Task: estimate the PBEsol result for 5-atom Ir cluster on the Cu(100) surface (not reacted with the substrate) (remark: the same calculation in r2SCAN+rVV10 missed its lab check; a larger cell may hold a lower, longer shape).
Answer: energy of the heaped or upright form less the flat-lying form 0.58 eV

Task: estimate the r²SCAN result for a Zn atom (bonded to 4 O; 2.67 Å from the defect) at an O vacancy (charge +2; the missing O was bonded to 1 Ga and 3 Zn; nearest metals Zn at 2.1 Å, Zn at 2.6 Å, Zn at 2.7 Å, Ga at 2.9 Å and In at 3.5 Å) in InGaZnO4 (amorphous) (remark: not checked against measurements; a learned potential made the glass; without the cell's charged background, about 0.2 eV higher per unit of positive charge; with the core hole its sign may differ).
Answer: Zn 1s binding energy shift in the initial-state approximation, relative to the Zn mean in the pristine film 0.49 eV and initial-state chemical shift of the Zn 1s XPS binding energy from the same atom's defect-free value 0.29 eV

Task: estimate the PBEsol on r²SCAN+rVV10 geometries result for Ce_Hf at the 180° domain wall on (100) in polar orthorhombic HfO2 (space group Pca2_1) (same tetragonal distortion in both domains, no polar-layer offset, q = 0, defect at nonpolar parent coordinates (0, 0, 0), 51 Å² of DW per defect) (remark: not checked against measurements).
Answer: magnitude of the defect energy difference between the two domains 0.004 eV

Task: estimate the rev-vdW-DF2//r²SCAN+rVV10 result for the reaction Zr(OCH3)* + F* + Si(CH3)3(OCH3)(g) → Zr(OCH3)2* + SiF(CH3)3(g) at a top Zr atom (originally bonded to 6 F) on β-ZrF4 (100) surface (periodic surface cell, 1.54 nm² in area) (remark: not checked against measurements; a state may be metastable).
Answer: energy change on ligand uptake -0.24 eV

Task: estimate the HSE06 (partly with r²SCAN force constants) + T-matrix and Boltzmann transport result for a lithium dopant on a gallium site in AsGa (charge state -2, free-carrier scattering neglected) (remark: the same calculation in r2SCAN missed its lab check on dopants that give free carriers; the defect's scattering is probably a little low; the change in the bonds probably reaches beyond the atoms calculated; from a small supercell, whose images affect the defect strongly).
Answer: lattice thermal conductivity κL (300 K, 1e17 defects/cm³) 46.1 W/(m K), κ_lat(300 K) at a defect concentration of 1×10¹⁸ cm⁻³ 45.6 W/(m K), lattice thermal conductivity (LTC) with 1 × 10^19 defects/cm^3 at T = 300 K 41.5 W/(m K), κL at 300 K with 1 × 10²⁰ defects/cm³ 25.5 W/(m K) and lattice thermal conductivity at 300 K for a defect concentration of 1 × 10²¹ cm⁻³ 9.73 W/(m K)

Q: What does RPBE//rev-vdW-DF2 give for the reaction SiHCH3* → SiCH3* + H* on Si-terminated tetragonal WSi2(112) (remark: the barrier may be too low, as DFT didn't follow the whole path)?
A: The activation barrier relative to the adsorbed reactant is 0.53 eV.

Task: estimate the ωB97M-V//ωB97X-D3(BJ) result for gaseous Se(SiH3)2 (name: bis(silyl)selenium).
Answer: selenium 4p content of the orbital vacated by vertical electron removal 87 %, hydrogen 1s content of the orbital vacated by vertical electron removal 12 % and root-mean-square (RMS) radius of the orbital from which the electron is removed in vertical ionization 1.7 angstrom

Task: estimate the r²SCAN result for B on Al's site next to Mg on Al's site in wurtzite AlN in P63mc (in its lowest form at each charge) (remark: one charge would lose its carrier to a band; not checked against measurements).
Answer: trap level Et − Ev (+/0) -0.06 eV, pressure dependence of the (+1/0) level above EV, d(ET − EV)/dP -1 meV/GPa and d(EC − ET)/dp, +1/0 level 43 meV/GPa

Q: What does RPBE-D3//r²SCAN+rVV10 give for SiMeCl3 adsorbed on Si(100)-(2×1), with one H on each dimer atom (adsorbed as the whole molecule, 0.85 per square nanometre) (remark: not checked against measurements)?
A: The adsorption energy E_ads (negative = exothermic) is -0.30 eV.

Task: estimate the harmonic transition-state theory on optB88-vdW//rev-vdW-DF2 result for loss of one H atom from adsorbed MoH2 to the surface, forming MoH* and H*, on Si-terminated MoSi2(112) in the tetragonal phase (remark: the same calculation in rev-vdW-DF2 missed its lab check on barriers; the barrier may be too low, as DFT didn't follow the whole path).
Answer: log₁₀ of the forward rate constant kf (s⁻¹) at 200 °C 6.6, log₁₀ of the forward rate constant kf (s⁻¹) at 300 °C 7.8, log₁₀ of the forward rate constant kf (s⁻¹) at 400 °C 8.6 and log10(k_rev/s⁻¹) at 300 °C, per site at unit coverages 6.9

Task: estimate the PBE0-D3(BJ) on r²SCAN+rVV10 geometries result for the reaction Nb-O + H2O → Nb-OH + H-O of one molecule with one Nb-O bond in amorphous phase of Nb2O5 (minimum encountered when sampling such bonds) (remark: barely checked against measurements; a learned potential made the glass; probably about 0.2 eV too low, to judge by coupled cluster on molecules; the search is unsure in glasses with a metal; the molecule may have easier ways to react; the attacked bond doesn't fully break).
Answer: transition-state energy relative to the gas-phase molecule and pristine glass -0.23 eV

Task: estimate the RPBE//rev-vdW-DF2 result for dissociation of adsorbed CH3NCH2 into CH3NCH* and H* on Si-terminated TaSi2(10-12).
Answer: activation barrier relative to the adsorbed reactant 0.89 eV and energy of the activated complex relative to the reactant in the gas phase -0.06 eV

Task: estimate the LAK on r²SCAN geometries result for an O atom (bonded to 1 In, 1 Ga and 2 Zn; 2.64 Å from the defect) at an O vacancy (charge 0; the missing O was bonded to 1 In, 2 Ga and 1 Zn; nearest metals In at 1.4 Å, Ga at 1.8 Å, Zn at 2.5 Å, Ga at 2.5 Å and Ga at 3.5 Å) in amorphous In-Ga-Zn oxide (In:Ga:Zn = 1:2:1) (remark: such values missed their lab check; a learned potential made the glass).
Answer: nuclear quadrupole coupling constant C_Q of ¹⁷O -2.71 MHz

Q: What does HSE06 on r²SCAN+rVV10 geometries give for the AbC BcA stacking configuration of the parallel SnSe2-on-ZrSe2 bilayer (stacking listed bottom to top, anions in uppercase, layers strained to a common in-plane lattice constant) (remark: not checked against measurements)?
A: The theoretical band gap is 1.1 eV.

Task: estimate the PBEsol on rescaled r²SCAN geometries result for a freestanding 1.76-nm-thick (111)-oriented thin film of Rh in Fm-3m (slab of 8 atomic layers, ordered H adlayer (8 atoms/nm²) on the top surface) (remark: this method missed its lab check on elements' work functions).
Answer: average work function of the top and bottom surfaces 5.30 eV

Q: What does rev-vdW-DF2 give for a 3-layer stack of MoSe2 in AbA BcB CbC stacking (sites lettered from the bottom, anions in capitals) (remark: not checked against measurements)?
A: The VBM relative to the vacuum level above is -5.285 eV and the energy of the conduction band bottom with the top-side vacuum level set to zero is -4.277 eV.

Q: What does r²SCAN + a Boltzmann size-effect model give for MgPd5P in P4/mmm (averaged over orientations, single crystal with fully diffuse surfaces) (remark: not checked against measurements; its bulk resistivity comes from a calculation that missed its lab check)?
A: The resistivity of a 5 nm wide square wire at 295 K is 51.2 uOhm cm, the resistivity of a 10 nm wide square wire at 295 K is 31.2 uOhm cm, the resistivity of a 20 nm wide square wire at 295 K is 21.0 uOhm cm and the resistivity of a 50 nm wide square wire at 295 K is 14.9 uOhm cm.

Task: estimate the r²SCAN with semicore states result for an In atom (bonded to 5 O at 2.04 to 2.23 Å) in amorphous indium gallium zinc oxide with an atomic ratio of In:Ga:Zn = 4:2:3 (pristine structure from quench run 5) (remark: such values missed their lab check, which had only other elements; a learned potential made the glass).
Answer: C_Q (e²qQ/h) of ¹¹⁵In 195 MHz

Q: What does rev-vdW-DF2 give for CHCCCHCHC on Ir(211) with 5.5 preadsorbed O atoms per nm² (slab area 1.09 × 10⁻¹⁴ cm² per cell)?
A: The nearest surface Ir distance from adsorbate C is 1.95 angstrom, the max. C-C bond length (adsorbate) is 1.45 angstrom and the r_max(C–H), adsorbate-internal bonds is 1.10 angstrom.

Task: estimate the r²SCAN+rVV10 result for aniline adsorbed on 4H-SiC(0001) slab with every top-layer silicon atom terminated by one hydrogen atom (0.98 nm² of surface per supercell) (remark: not checked against measurements; on the hexagonally stacked one of this polytype's two terraces).
Answer: adsorption energy for molecular (undissociated) adsorption, negative if favourable -0.46 eV

Task: estimate the transition-state theory on HSE06-D3(BJ)//r²SCAN+rVV10 result for TiBr4 adsorbed on amorphous Si3N4 surface with 4.3 NH2 nm⁻² and 4.3 NH nm⁻² (in-plane cell area 1.16 nm², pressure of the gas 10 Pa) (remark: not checked against measurements; includes a surface proton's move; one patch of a glass that a learned potential made; the slab has a lower form).
Answer: base-10 logarithm of the equilibrium fractional coverage of the intact adsorbate at 250 °C, without reactions 0.0

Task: estimate the r²SCAN+rVV10 result for the ligand transfer Cl* + HCOOH → HCOO* + HCl, which hands HCOO to a top Ni atom (originally bonded to 5 Cl) on NiCl2(10-14) (1.44 nm² cell).
Answer: length of the newly formed O-Ni bond in the product 2.06 angstrom

Q: What does ωB97M-V/SMD//B3LYP-D4 give for the aqueous cleavage of the Sn-O bond of Sn(OH)3-OSn(OH)2CH3 (a cluster model of a tin-oxo resist) by HF with H3O⁺ (explicit solvation by 3 extra waters, 1 molar etchant in preassociated form, bond from metal to entering group formed first) (remark: this method missed its lab check; includes the metal's uptake of water; the metal may hold too few waters; forms with a further bridge, which can be much lower, were left out)?
A: The ΔG(separated reactants → reactant complex) at 25 °C is -92.4 kJ mol⁻¹, the Gibbs free energy of the first transition state (Sn-F bond formation) relative to the separated reactants at 25 °C is -46.9 kJ mol⁻¹, the G(first intermediate) − G(separated reactants) at 25 °C (intermediate with the bond intact and a new non-water group on the metal) is -106.9 kJ mol⁻¹, the Gibbs free energy of TS2 (2 H transfers) relative to the separated reactants at 25 °C is -87.6 kJ mol⁻¹, the relative Gibbs energy ΔG of INT2 (bond uncleaved, incoming non-water group bound to the metal, 25 °C, separated reactants as zero) is -114.0 kJ mol⁻¹ and the ΔG(TS3, Sn–O cleavage) vs. separated reactants at 25 °C is -77.6 kJ mol⁻¹.

Task: estimate the r²SCAN-D4//ωB97X-D3(BJ) result for gas-phase SnH(NH2) fragmenting into Sn(NH2) and atomic hydrogen (remark: not checked against measurements).
Answer: bond dissociation energy D_0 2.64 eV